trigonal TlMnVCl₆(112̄0) (space group P312, no. 149) (12.6 Å film) was studied in DFT-r2SCAN, where its mean distance to the nearest neighbour equals 2.433 Å, its distance between the film's outermost nuclei equals 12.20 Å and its shortest distance between two atoms equals 2.211 Å.

Within DFT-r2SCAN, tetragonal YTe₂(1 0 0) (space group P4/nmm, no. 129) (6.6 Å film) is found to have a mean distance to the nearest neighbour of 3.070 Å, a distance between the film's outermost nuclei of 5.155 Å and a shortest distance between two atoms of 3.019 Å.

monoclinic V₇Mo₂(1 0 0) (space group C2/m, no. 12) (4.5 Å film) was studied in DFT-r2SCAN, where its mean distance to the nearest neighbour equals 2.479 Å, its distance between the film's outermost nuclei equals 2.659 Å and its shortest distance between two atoms equals 2.458 Å.

A (100) surface slab of Zr₂Nb (about 8 Å thick, with V for the outermost Nb) was studied in DFT-PBEsol, where its mean distance to the nearest neighbour equals 2.819 Å, its height between the outermost atoms equals 6.441 Å and its distance from a replaced site to the nearest atom of the rest of the film equals 2.490 Å.

The (100) surface of Fe3Pt2Ni (space group C2/m) (12.8 Å film) was studied in DFT-PBEsol, where its mean distance to the nearest neighbour equals 2.521 Å, its distance between the film's outermost nuclei equals 10.56 Å and its shortest distance between two atoms equals 2.490 Å.

A (110) surface slab of Ir₂Co₂NiAl₅ (about 8 Å thick ({101} on the underlying tetragonal axes), with Si for the outermost Al) was studied in DFT-PBEsol, where its mean distance to the nearest neighbour equals 2.383 Å, its height between the outermost atoms equals 7.058 Å and its distance from a replaced site to the nearest atom of the rest of the film equals 2.178 Å.

Within DFT-r2SCAN, hexagonal Ir₂B₃(101̄0) (space group P6₃/mmc, no. 194) (10.7 Å film) is found to have a mean distance to the nearest neighbour of 2.066 Å, a distance between the film's outermost nuclei of 8.714 Å and a shortest distance between two atoms of 1.885 Å.

tetragonal Ag₂ClBr(1 1 0) (space group I4̄2d, no. 122) (8.5 Å film) was studied in DFT-r2SCAN, where its mean distance to the nearest neighbour equals 2.545 Å, its distance between the film's outermost nuclei equals 6.939 Å and its shortest distance between two atoms equals 2.472 Å.

orthorhombic MoAl₂(0 0 1) (space group Cmcm, no. 63) (9.2 Å film) was studied in DFT-r2SCAN, where its mean distance to the nearest neighbour equals 2.600 Å, its distance between the film's outermost nuclei equals 7.460 Å and its shortest distance between two atoms equals 2.578 Å.

trigonal RaCa₂As₂(112̄0) (space group P3̄m1, no. 164) (12.2 Å film) was studied in DFT-HSE06, where its mean distance to the nearest neighbour equals 3.012 Å, its distance between the film's outermost nuclei equals 9.680 Å and its shortest distance between two atoms equals 2.866 Å.

orthorhombic Mg₂ZnSi(0 1 0) (space group Amm2, no. 38) (11.7 Å film) was studied in DFT-r2SCAN, where its mean distance to the nearest neighbour equals 2.543 Å, its distance between the film's outermost nuclei equals 9.946 Å and its shortest distance between two atoms equals 2.362 Å.

Within DFT-PBEsol, monoclinic Mn₂Ni₄Zn₃(1 0 0) (space group C2/m, no. 12) (11.2 Å film) is found to have a mean distance to the nearest neighbour of 2.446 Å, a distance between the film's outermost nuclei of 10.03 Å and a shortest distance between two atoms of 2.327 Å.

Within DFT-r2SCAN, monoclinic Sc₂NO(1 1 0) (space group C2/c, no. 15) (9.5 Å film) is found to have a mean distance to the nearest neighbour of 2.109 Å, a distance between the film's outermost nuclei of 8.639 Å and a shortest distance between two atoms of 2.000 Å.

The (100) surface of Ti5AlSn2 (space group I4/mcm) (10.5 Å film) was studied in DFT-r2SCAN, where its mean distance to the nearest neighbour equals 2.688 Å, its distance between the film's outermost nuclei equals 9.080 Å and its shortest distance between two atoms equals 2.590 Å.

Within DFT-PBEsol, a (101̄0) surface slab of Ni₆Zn₂Ge (about 12 Å thick (on the ordered crystal's own axes), with Pt for the outermost Ni) is found to have a mean distance to the nearest neighbour of 2.406 Å, a height between the outermost atoms of 10.29 Å and a distance from a replaced site to the nearest atom of the rest of the film of 2.561 Å.

The (110) surface of Y5CuIn4 (space group P4/mmm) (9.9 Å film) was studied in DFT-r2SCAN, where its mean distance to the nearest neighbour equals 3.117 Å, its distance between the film's outermost nuclei equals 7.744 Å and its shortest distance between two atoms equals 2.776 Å.

A (0001) surface slab of Pt₂Cu (about 13 Å thick, with Au for the outermost Pt) was studied in DFT-PBEsol, where its mean distance to the nearest neighbour equals 2.645 Å, its height between the outermost atoms equals 11.00 Å and its distance from a replaced site to the nearest atom of the rest of the film equals 2.703 Å.

The (100) surface of BaAu2 (space group I41/amd) (8.9 Å film) was studied in DFT-r2SCAN, where its mean distance to the nearest neighbour equals 2.908 Å, its distance between the film's outermost nuclei equals 6.640 Å and its shortest distance between two atoms equals 2.684 Å.

hexagonal Hf₄SbAs₂P(112̄0) (space group P6̄m2, no. 187) (5.6 Å film) was studied in DFT-r2SCAN, where its mean distance to the nearest neighbour equals 2.584 Å, its distance between the film's outermost nuclei equals 4.450 Å and its shortest distance between two atoms equals 2.527 Å.

rhombohedral AuAg₃In(112̄0) (space group R3m, no. 160) (8.9 Å film) was studied in DFT-r2SCAN, where its mean distance to the nearest neighbour equals 2.817 Å, its distance between the film's outermost nuclei equals 8.260 Å and its shortest distance between two atoms equals 2.762 Å.

trigonal Zr₄Sb₂AsP(112̄0) (space group P3̄m1, no. 164) (5.7 Å film) was studied in DFT-PBEsol, where its mean distance to the nearest neighbour equals 2.602 Å, its distance between the film's outermost nuclei equals 4.244 Å and its shortest distance between two atoms equals 2.449 Å.

Within DFT-r2SCAN, orthorhombic NbPdSi(0 1 0) (space group Pnma, no. 62) (9.4 Å film) is found to have a mean distance to the nearest neighbour of 2.487 Å, a distance between the film's outermost nuclei of 7.692 Å and a shortest distance between two atoms of 2.369 Å.

Within DFT-HSE06, rhombohedral In₃Al₂Sb₅(112̄0) (space group R3m, no. 160) (9.0 Å film) is found to have a mean distance to the nearest neighbour of 2.724 Å, a distance between the film's outermost nuclei of 7.652 Å and a shortest distance between two atoms of 2.650 Å.

tetragonal TaCoNi(1 0 0) (space group I4mm, no. 107) (4.7 Å film) was studied in DFT-PBEsol, where its mean distance to the nearest neighbour equals 2.460 Å, its distance between the film's outermost nuclei equals 2.935 Å and its shortest distance between two atoms equals 2.433 Å.